Crystal  Space group  Case  Method  Remark  Result  measured
body-centered cubic niobium metal  -  (110) face, 6.9 Å film  SCAN  -  density of states within about 0.2 eV of the Fermi energy 1.216 states/eV per atom  -
LuTiN2  P4/mmm  (110) face, 4.5 Å film  GGA-PBE  -  density of states within about 0.2 eV of the Fermi energy 0.493 states/eV per atom  -
K2Au3  -  thin film exposing the (100) face, about 7 Å thick, with Cu for the outermost Au  GGA-PBEsol  doubtful  density of states within about 0.2 eV of the Fermi energy 0.347 states/eV per atom  -
marcasite iron ditelluride  Pnnm  (010) face, 15.2 Å film  LDA  doubtful  density of states within about 0.2 eV of the Fermi energy 0.685 states/eV per atom  -
HfTi2N3  Immm  (001) face, 18.5 Å film  LDA  -  density of states within about 0.2 eV of the Fermi energy 0.430 states/eV per atom  -
PtNiSi2  Pmc21  -  LDA  -  density of states within about 0.2 eV of the Fermi energy 0.256 states/eV per atom  -
Ag (elemental silver)  Fm-3m  (110) face, 4.2 Å film  GGA-PBE  doubtful  density of states within about 0.2 eV of the Fermi energy 0.314 states/eV per atom  -
Ta6C5Si  C2/m  (100) surface, 4.9 Å film  GGA-PBE  doubtful  density of states within about 0.2 eV of the Fermi energy 0.356 states/eV per atom  -
WMoGeSi3  P4mm  (110) surface, 4.6 Å film  PW91  -  density of states within about 0.2 eV of the Fermi energy 0.743 states/eV per atom  -
Heusler VMn2Al  -  -  GGA-PBE  doubtful  density of states within about 0.2 eV of the Fermi energy 0.730 states/eV per atom; avg. Fermi velocity vF 2.105 10⁵ m/s; electron spin polarization in an energy window around EF -96.02 %; maximum atom-resolved spin moment 1.421 Bohr magnetons  ordered moment = 1.5 μB (L21, for Mn, 298 K, neutron powder diffraction)
CuGa2SiN4  P-6m2  (11-20) face, 4.8 Å film  GGA-PBEsol  -  density of states within about 0.2 eV of the Fermi energy 0.371 states/eV per atom  -
TiTaAlC  P-3m1  -  GGA-PBE  -  density of states within about 0.2 eV of the Fermi energy 0.279 states/eV per atom  -
ordered Zr0.8Ti0.2C  C2/m  (100) face, 9.5 Å film  r²SCAN  -  density of states within about 0.2 eV of the Fermi energy 0.458 states/eV per atom  -
AgAl  P-6m2  (11-20) surface, 5.8 Å film  WC  doubtful  density of states within about 0.2 eV of the Fermi energy 0.318 states/eV per atom  -
TiAl2  Cmmm  (010) surface, 12.0 Å film  optB88-vdW  -  density of states within about 0.2 eV of the Fermi energy 0.457 states/eV per atom  -
MnCoB2  Pmn21  (100) face, 9.0 Å film  GGA-PBEsol  -  density of states within about 0.2 eV of the Fermi energy 0.505 states/eV per atom; electron spin polarization in an energy window around EF -49.83 %; maximum atom-resolved spin moment 2.521 Bohr magnetons  -
RhAsI  P3m1  2D slab, 1 layer  GGA-PBEsol  -  density of states within about 0.2 eV of the Fermi energy 0.723 states/eV per atom  -
ZrSeTe  P-3m1  2D slab, 1 layer  PBE+D3(BJ)  -  density of states within about 0.2 eV of the Fermi energy 0.267 states/eV per atom  -
RuAl  -  (110) film, about 11 Å thick  r²SCAN  -  density of states within about 0.2 eV of the Fermi energy 0.935 states/eV per atom  -
CoNiCu  I4mm  -  GGA-PBEsol  -  density of states within about 0.2 eV of the Fermi energy 0.868 states/eV per atom; avg. Fermi velocity vF 3.262 10⁵ m/s; electron spin polarization in an energy window around EF -63.49 %; maximum atom-resolved spin moment 1.667 Bohr magnetons  -
MnCoPd2  Pmmm  (110) face, 4.4 Å film  r²SCAN  -  density of states within about 0.2 eV of the Fermi energy 0.526 states/eV per atom; electron spin polarization in an energy window around EF -36.42 %; maximum atom-resolved spin moment 4.217 Bohr magnetons  -
Mg3Cd  P63/mmc  -  LDA  -  density of states within about 0.2 eV of the Fermi energy 0.339 states/eV per atom  -
PtHgPb4  I422  (100) face, 11.3 Å film  GGA-PBE  -  density of states within about 0.2 eV of the Fermi energy 0.550 states/eV per atom  -
FeCoMnNi  P4mm  -  GGA-PBE  -  density of states within about 0.2 eV of the Fermi energy 0.864 states/eV per atom; avg. Fermi velocity vF 2.493 10⁵ m/s; electron spin polarization in an energy window around EF -64.12 %; maximum atom-resolved spin moment 3.244 Bohr magnetons  -
ordered SnSi1.5Ge1.5C  R3m  (11-20) face, 5.6 Å film  vdW-DF-C09  -  density of states within about 0.2 eV of the Fermi energy 0.300 states/eV per atom  -
VSe2 (vanadium diselenide)  P-3m1  2D slab, 1 layer  rev-vdW-DF2  not the ground state  density of states within about 0.2 eV of the Fermi energy 0.657 states/eV per atom; electron spin polarization in an energy window around EF -14.29 %; maximum atom-resolved spin moment 0.418 Bohr magnetons  -
Nb2SiC  P4/mmm  -  optB88-vdW  -  density of states within about 0.2 eV of the Fermi energy 0.535 states/eV per atom; avg. Fermi velocity vF 5.562 10⁵ m/s  -
SnCuO2  P4mm  2D slab, 2 layers  rVV10  doubtful  density of states within about 0.2 eV of the Fermi energy 0.287 states/eV per atom  -
ordered SnSi1.5Ge0.5C2  P3m1  (11-20) face, 5.2 Å film  GGA-PBE  -  density of states within about 0.2 eV of the Fermi energy 0.282 states/eV per atom  -
NbAlMo  P3m1  (11-20) surface, 6.8 Å film  GGA-PBEsol  -  density of states within about 0.2 eV of the Fermi energy 0.831 states/eV per atom  -
SnGe  F-43m  -  GGA-PBE  doubtful  density of states within about 0.2 eV of the Fermi energy 0.057 states/eV per atom  -
SrNi2Ge2  I4/mmm  (100) face, 6.2 Å film  GGA-PBEsol  -  density of states within about 0.2 eV of the Fermi energy 0.553 states/eV per atom  -